Computed values

According to HSE06, Mg on Sn's site in free-standing monolayer 1T-SnSe2 (remark: such sites, shapes and spins missed their lab check) has a μ_spin, net, at charge 0 of 0.0 μ_B, a Mg–Se bond length to the nearest neighbor (q = 0) of 2.67 angstrom, a net Bader charge of Mg in the 0 charge state of 1.65 e, a μ_spin, net, at charge -1 of 1 μ_B, a μ_spin, net, at charge -2 of 0.0 μ_B and a Mg–Se bond length to the nearest neighbor (q = -2) of 2.76 angstrom.
According to harmonic transition-state theory on r²SCAN+rVV10//rev-vdW-DF2, the reaction Mo((CH3)3CN)2(N(CH3)2)2* → Mo((CH3)3CN)2(CH3NCH2)(N(CH3)2)* + H* on Mo(110) precovered with 2.3 (CH3)3CN per nm² (1.75 nm² cell) (remark: the same calculation in rev-vdW-DF2 missed its lab check on clean surfaces' barriers; may be too fast, as any rise to the separated fragments isn't counted) has a log10(k_1/s⁻¹), forward step, T = 200 °C of 9.2, a log10(k_1/s⁻¹), forward step, T = 300 °C of 9.7, a log10(k_1/s⁻¹), forward step, T = 400 °C of 10.1 and a decadic logarithm of the reactive sticking coefficient at 300 °C in the absence of blocking by the layer of 0.0.
According to r²SCAN, C on O's site in bixbyite In2O3 (space group Ia-3) (charge +4, C relaxed off the site, like an interstitial beside a vacancy) (remark: rough, as an atom is too loosely held to be harmonic) has an on-site force constant of C along the softest direction of 7.9 eV/Å², a C self-force constant in the principal direction of intermediate stiffness of 45.9 eV/Å² and an on-site IFC of C (stiffest axis) of 55.1 eV/Å².
According to ωB97M-V//r²SCAN+rVV10, H2S adsorbed on Si(100)-(2×1) with one NH2 and one H per dimer, all NH2 on the same side of the row (coverage 0.85 per nm², intact) (remark: not checked against measurements) has a binding energy to the surface (negative if bound) of -0.29 eV.
At the PBEsol level, the band of the bend of OH bonded to Si (mixed with the motion of the slab's own bonds; Si-O stretch of OH bonded to Si; the 2nd highest in wavenumber of 3 such; one mode per cell) at the reacting site after the step O-H* + SiMe3Cl → O-SiMe3* + HCl on OH-terminated amorphous SiO2 (4.1 OH nm⁻²) (1.5 nm² cell) (remark: such values missed their lab check in r2SCAN+rVV10; one small patch, and a learned potential made the glass; the product may have lower forms) shows a harmonic wavenumber of 1059 cm⁻¹.
According to r²SCAN+rVV10, the ligand transfer F* + BCl3 → Cl* + BFCl2, which hands Cl to a top Al atom (originally bonded to 3 O and 3 F; already with 2 Cl in place of as many F) on fluorinated alpha-Al2O3(0001), 15.3 F/nm² (1.37 nm² cell) (remark: not checked against measurements) has an adsorption energy E_ads prior to reaction, with negative values for exothermic adsorption of -0.33 eV.
At the DD-PBE0 level, O at an interstitial site in amorphous In-Ga-Zn oxide (In:Ga:Zn = 1:1:2 at. ratio) (at a site where it rests at charge 0 as a peroxide ion, with O bonded to Zn at 1.98 Å, In at 2.30 Å, In at 2.33 Å, and O bonded to Zn at 2.05 Å, Zn at 2.30 Å) (remark: a learned potential made the glass; not checked against measurements, and a related check on crystals missed; a single hole may be bound too weakly; one site in one model) shows an effective two-electron correlation energy (U_eff) of -0.66 eV.
At the r²SCAN+rVV10 level, rutile-phase TiO2 containing 2 In in place of Ti and 1 vacant O site per 8 formula units (lowest arrangement found, stress-free, space group Imm2) (remark: not checked against measurements) shows an effective CN of In atoms of 6, a Δr_max(In) from the ideal site of 0.09 angstrom and a Δr_max(O) from the ideal site of 0.19 angstrom.
According to r²SCAN+rVV10, layered hexagonal Al0.75Sc0.25N alloyed with Ga (16.7% of the cation sublattice), flat layers imposed (clamped to the wurtzite phase's (0001) plane at +2% biaxial strain, one quasi-random Al28Sc12Ga8N48 cell) has a volume per cation site of 20.92 Å^3, a c/a of 1.354 and a σ_∥ (mean in-plane stress, tensile positive) of -14.9 GPa.
At the CCSD(T)//ωB97X-D3(BJ) level, the gas-phase ion-pair formation e⁻ + CF3CH=CF2 → CF3CHCF⁺ (rearranged) + F⁻ + e⁻ (parent molecule: 1,1,3,3,3-pentafluoropropene) (remark: not checked against measurements) shows a thermochemical threshold at 0 K of 9.21 eV.
According to RPBE//r²SCAN+rVV10, F/Ge(100), coverage 1.6 F nm⁻², adsorbed on the clean p(2×2) buckled-dimer reconstruction (1.28 nm² cell) (remark: r2SCAN+rVV10 missed its lab check on level shifts) has a vacuum level shift relative to the unmodified surface, referenced to the electrostatic potential deep in the slab of 0.56 eV.
According to HISS, a Si dangling bond (backed by three C) near the interface of nitrided SiO2 on the polar faces of 4H-SiC (0.7 Å into the 4H-SiC from interface 1, the Si face, (0001), of 4H-SiC against nitrided SiO2, total charge 0, reaction: Si• + HF → Si-F + H) (remark: one path at one site in one model; the reactants have a lower arrangement; the products have a lower arrangement; not checked against measurements) has a reaction energy of -0.08 eV.
According to PBEsol on r²SCAN geometries, W at an Ru site in a-Ru50Ta50 (mean over sites) (remark: the same calculation in r2SCAN missed its lab check; a learned potential made the glass; some hops don't start from their lowest state; only 2 sites gave a value; sites were chosen for an easy hop of the host's atom) has an activation energy of the vacancy hop relative to that of Ru itself (difference in barriers minus vacancy binding) of -0.02 eV.
According to r²SCAN, a Ga atom (with a share of the trapped electrons; neighbours O at 1.81, 1.86 and 1.92 Å; nearest metal In at 2.59 Å; 2.5 Å from the defect) at interstitial H (charge -1; as a hydroxyl; nearest metals Zn at 2.4 Å, Zn at 2.5 Å, Ga at 2.5 Å, Ga at 2.5 Å and In at 2.8 Å) in am-InGaZnO4 (remark: such values missed their lab check; a learned potential made the glass; metals trap two of the electrons, and in HSE06 such forms are almost never as stable as charge +1; the sign means little, as η is near 1) has a C_Q (e²qQ/h) of ⁷¹Ga of 22.5 MHz and a quadrupolar asymmetry parameter η_Q of 0.92.
According to HISS, a Rh-for-Si substitution (RhSi) in β-silicon nitride (net spin 1 μB at charge 0 and 2 μB at charge -1) (remark: this method missed its lab check) has a (0/−) charge transition level above the VBM of 2.35 eV and a (0/−) charge transition level below the CBM of 4.27 eV.
According to transition-state theory on r²SCAN+rVV10, the reaction C2H4(g) → C2H4* (addition to dangling bonds; one C atom bonds to each site) at the two atoms of one dimer (bare Ge and bare Ge) on otherwise Cl-passivated Si(001)-2×1 surface (2.36 nm² cell) (remark: this method missed its lab check on barriers) has a log10 r (r in s⁻¹ per free site), from the gas phase at 1 Torr and 800 °C of 4.6, a log10 r (r in s⁻¹ per free site), from the gas phase at 1 Torr and 1000 °C of 4.2, a log10 k_ads→TS (k in s⁻¹) at 400 °C of 10.5, a log10 k_ads→TS (k in s⁻¹) at 600 °C of 10.9, a log10 k_ads→TS (k in s⁻¹) at 800 °C of 11.2 and a log10 k_ads→TS (k in s⁻¹) at 1000 °C of 11.4.
According to rev-vdW-DF2, the reaction Ru(CH2CHCHCH2)(PhEt)* → Ru(CH2CHCHCH2)* + PhEt* on Ru(0001) precovered with 10.1 H per nm² (1.59 nm² cell, PhEt: ethylbenzene) (remark: this method missed its lab check on clean surfaces' barriers; the barrier may be far too high, as the path may not begin at the reactant's lowest pose; the search may have missed a lower arrangement of the layer; the clean surface was searched harder than the layer) has an E_TS(covered) − E_TS(clean), both relative to the gas phase of 0.89 eV.
According to PBEsol, Mo_2 on NH-terminated TiN(111), NH filling every site of the next N layer (lowest form found, unreacted with the surface) (remark: the same calculation in r2SCAN+rVV10 missed its lab check; rests on an intact structure that is metastable against reacting with the surface; an idealized termination) has an E_b/n relative to isolated adatoms (positive = attractive) of 0.11 eV, a reaction energy for cluster(N) → cluster(N−1) + isolated adatom, all adsorbed of 0.23 eV, a formation energy per atom relative to the bulk metal of 2.84 eV and an E_b = (E_slab + n E_atom − E_cluster/slab)/n of 4.28 eV.
At the PBEsol level, orthorhombic LiSrGe2 (space group Pnma, No. 62) (r2SCAN structure, axes b < a < c) shows a ρ₀λ product along a (constant mean free path approximation) of 24.6 ×10⁻¹⁶ Ω m², a ρ₀λ product along b (constant mean free path approximation) of 21.5 ×10⁻¹⁶ Ω m², a c-axis ρ₀λ figure of merit in the constant-mean-free-path approximation of 98.3 ×10⁻¹⁶ Ω m² and a product of bulk resistivity and electron mean free path ρ_0λ (constant λ, conductivity averaged over directions) of 30.8 ×10⁻¹⁶ Ω m².
According to LAK on r²SCAN geometries, ZnO (P63mc) with Ge on 2.08% of the Zn sites (8.8×10²⁰ cm⁻³) (periodic array of neutral dopants, at the undoped r2SCAN lattice, no spin-orbit coupling) (remark: the same calculation in HSE06 missed its lab check) has an electron conductivity effective mass of 0.524 m0 and a plasma energy E_p without background dielectric screening of 2.16 eV.
According to HSE06 (relaxed in HSE06), the F-for-O substitution in amorphous In-Ga oxide with 1 In to every 2 Ga (at an O site originally bonded to Ga at 1.81 Å, Ga at 1.86 Å, In at 2.06 Å) (remark: a learned potential made the glass; not checked against measurements; one site in one model; the ion has left its site, so it's more like an interstitial near a neutral vacancy) has a (+/−) charge transition level below the CBM of -0.32 eV.
According to rev-vdW-DF2 with HSE06 band edges, interstitial H in 4H-SiC (space group P63mc) (with the pure elements as reservoirs) (remark: a lower state may be missing; not checked against measurements) has an E_form (E_F at midgap) of 2.22 eV and a most stable charge state with the Fermi level at midgap of 1 e.
According to RPBE + defect scattering theory, Ni on W's site in W (space group Im-3m) has a dilute-limit defect resistivity per at.% of 8.13 μΩ cm per at.%.
According to HSE06 on r²SCAN+rVV10 geometries, ZrO2:Si (Pca2₁, Si on 6.25% of cation sites) ((001) film at -3% biaxial strain, one quasi-random Zr30Si2O64 cell, uniform polarization reversal through the tetragonal structure) (remark: not checked against measurements; the tetragonal structure is distorted) has a polarisation switching barrier of 62.0 meV per formula unit.